With revM11, we obtain for half-Heusler HfPdSn (F-43m) a computed band gap of 4.18 eV. Calculations on Ti$_{3}$Zn$_{2}$Al (P4/mmm, no. 123) with r2SCAN yield a computed band gap of 0.00 eV. Calculations on SnCSi$_{6}$ (Pmm2, no. 25) with r2SCAN yield a computed band gap of 0.00 eV. With r2SCAN+D3(BJ), we obtain for Sc2Si2O7 (P21/c) a computed band gap of 5.21 eV. With HISS, we obtain for RbLiZnF6 (P312) (remark: doubtful: a missing or small moment may come from starting with too little spin, or none) a computed band gap of 0.00 eV. Calculations on cubic boron monoarsenide with r2SCAN0 yield a computed band gap of 2.62 eV. Experimentally, it has a band gap of 1.8 eV (approximate value). Calculations on Ca$_{4}$Cl$_{3}$FAt$_{4}$ (I$\bar{4}$2m, no. 121) with rVV10 yield a computed band gap of 2.76 eV. With HSE06, we obtain for ordered In$_{0.4}$Ga$_{0.6}$P$_{0.4}$As$_{0.6}$ (Imm2, no. 44) a computed band gap of 1.10 eV. With HISS, we obtain for Ag$_{2}$Si (R$\bar{3}$m, no. 166) a computed band gap of 0.00 eV. Calculations on Zn$_{2}$AlBiO$_{6}$ (R3, no. 146) with r2SCAN yield a computed band gap of 1.19 eV. With LAK, we obtain for K2AgRhH6 (P-3m1) a computed band gap of 2.46 eV. With LAK, we obtain for HfPb$_{2}$GeO$_{8}$ (Imm2, no. 44) a computed band gap of 0.80 eV. With PBEsol0+SOC, we obtain for ordered Mg$_{0.2}$Cd$_{0.8}$O (I$\bar{4}$, no. 82) (ε = -2.25% along [001], all other strain components zero) a computed band gap of 2.26 eV. With r2SCAN, we obtain for Ca2SnSe2S (Imm2) (+0.75% biaxial strain in the (001) plane) a computed band gap of 1.51 eV. With HSE06, we obtain for Ti$_{4}$Pt$_{4}$In$_{2}$BiSb (I$\bar{4}$, no. 82) ([110] axis strained uniaxially by +4.5%) a computed band gap of 1.04 eV. With HSE12s, we obtain for SrCaNCl (R3m, no. 160) a computed band gap of 3.22 eV.